{"compound": "YLuSe₂F₂", "space_group": "#166", "method": "PET-MAD-S 1.6 (machine-learned potential)", "Hill-averaged shear modulus G_H [GPa]": 34.77, "E_Hill [GPa]": 90.05, "C11 [GPa]": 136.8, "C12 [GPa]": 44.87, "C13 [GPa]": 31.80, "C33 [GPa]": 169.0}
{"compound": "Co₅Os", "space_group": "#155", "method": "PET-OMat-S (machine-learned potential)", "Hill-averaged shear modulus G_H [GPa]": 116.6, "E_Hill [GPa]": 282.2, "maximum phonon frequency at Γ (simulation cell) [cm-1]": 276.9, "ΔE_mix vs. P63/mmc Os and P63/mmc Co [meV atom⁻¹]": 84.47, "Poisson's ratio (Hill)": 0.210, "v_L (polycrystal) [km/s]": 5.136}
{"compound": "LiTlGe", "space_group": "P63mc", "method": "MACE-MPA-0 (machine-learned potential)", "Hill-averaged shear modulus G_H [GPa]": 4.57, "E_Hill [GPa]": 13.06, "C11 [GPa]": 42.00, "C12 [GPa]": 36.18, "C13 [GPa]": 24.44, "C33 [GPa]": 32.87}
{"compound": "Pt₅Rh₃", "space_group": "#139", "method": "PET-OMAD-S (machine-learned potential)", "Hill-averaged shear modulus G_H [GPa]": 105.8, "E_Hill [GPa]": 280.4, "maximum phonon frequency at Γ (simulation cell) [cm-1]": 220.3, "ΔE_mix vs. Fm-3m Rh and Fm-3m Pt [meV atom⁻¹]": -21.60, "Poisson's ratio (Hill)": 0.325, "v_L (polycrystal) [km/s]": 4.698}
{"compound": "Mg₂SnSiN₄", "space_group": "#82", "method": "MACE-MPA-0 (machine-learned potential)", "Hill-averaged shear modulus G_H [GPa]": 73.66, "E_Hill [GPa]": 188.0, "C11 [GPa]": 195.5, "C12 [GPa]": 101.8, "C13 [GPa]": 117.2, "C33 [GPa]": 196.1}
{"compound": "TaAsP", "space_group": "#12", "method": "PET-OMat-S (machine-learned potential)", "Hill-averaged shear modulus G_H [GPa]": 76.80, "E_Hill [GPa]": 192.3, "Poisson's ratio (Hill)": 0.252, "v_L (polycrystal) [km/s]": 5.040, "S-wave velocity of the polycrystalline material [km/s]": 2.901, "Debye temperature from elastic wave velocities [K]": 370.1}
{"compound": "In₂Ga₂AlP₅", "space_group": "#8", "method": "GFN1-xTB (tight binding)", "Hill-averaged shear modulus G_H [GPa]": 34.33, "E_Hill [GPa]": 88.78}
{"compound": "Sc2In3Al2N7", "space_group": "R3m", "method": "PET-OMAD-S+D3(BJ) (machine-learned potential)", "Hill-averaged shear modulus G_H [GPa]": 124.5, "E_Hill [GPa]": 312.9, "C11 [GPa]": 392.2, "C12 [GPa]": 139.3, "C13 [GPa]": 108.9, "C33 [GPa]": 429.6}
{"compound": "Zr₆FeS₂", "space_group": "#189", "method": "MACE-MPA-0 (machine-learned potential)", "Hill-averaged shear modulus G_H [GPa]": 53.70, "E_Hill [GPa]": 144.1, "C11 [GPa]": 195.8, "C12 [GPa]": 111.6, "C13 [GPa]": 130.6, "C33 [GPa]": 239.5}
{"compound": "SnSi₅Ge₆", "space_group": "#115", "method": "DFT-PBE", "Hill-averaged shear modulus G_H [GPa]": 49.90, "E_Hill [GPa]": 120.3, "C11 [GPa]": 142.1, "C12 [GPa]": 18.66}
{"compound": "Cd12Se9Te2S", "space_group": "Cm", "method": "PET-OMat-S (machine-learned potential)", "Hill-averaged shear modulus G_H [GPa]": 15.00, "E_Hill [GPa]": 40.28, "maximum phonon frequency at Γ (simulation cell) [cm-1]": 248.7, "mixing enthalpy with respect to Cm Cd₄Se₃Te and Cm Cd₄Se₃S [meV atom⁻¹]": -1.842, "Poisson's ratio (Hill)": 0.343, "v_L (polycrystal) [km/s]": 3.436}
{"compound": "Ga₃Al₄P₂As₅", "space_group": "#8", "method": "GFN1-xTB (tight binding)", "Hill-averaged shear modulus G_H [GPa]": 31.77, "E_Hill [GPa]": 81.87, "Poisson's ratio (Hill)": 0.288, "empirically estimated Vickers hardness [GPa]": 4.798}
{"compound": "Co₂Cu₂Al", "space_group": "#44", "method": "PET-OMat-S (machine-learned potential)", "Hill-averaged shear modulus G_H [GPa]": 58.78, "E_Hill [GPa]": 156.5, "Poisson's ratio (Hill)": 0.331, "v_L (polycrystal) [km/s]": 5.510, "S-wave velocity of the polycrystalline material [km/s]": 2.768, "Debye temperature from elastic wave velocities [K]": 406.3}
{"compound": "ScGe₂NbTe₈", "space_group": "#8", "method": "PET-OMAD-S (machine-learned potential)", "Hill-averaged shear modulus G_H [GPa]": 17.39, "E_Hill [GPa]": 43.56, "Poisson's ratio (Hill)": 0.252, "v_L (polycrystal) [km/s]": 2.832, "S-wave velocity of the polycrystalline material [km/s]": 1.630, "Debye temperature from elastic wave velocities [K]": 178.4}
{"compound": "ScZnAlO₄", "space_group": "#160", "method": "DFT-r2SCAN", "Hill-averaged shear modulus G_H [GPa]": 75.00, "E_Hill [GPa]": 199.1, "C11 [GPa]": 296.7, "C12 [GPa]": 141.1, "C13 [GPa]": 134.2}
{"compound": "PdPt3S3Te", "space_group": "Pm", "method": "PET-OMat-S (machine-learned potential)", "Hill-averaged shear modulus G_H [GPa]": 21.06, "E_Hill [GPa]": 59.02}